Computed values

At the r²SCAN level, W3NbS6Se2 (P3m1) shows an average DOS within approximately ±0.4 eV of the Fermi level of 0.201 states/eV per atom.
According to r²SCAN, GaCu2RuSc4 (10-10) (R-3m) (slab thickness = 3.9 Å) has a γ_surf of 1.6 J/m^2.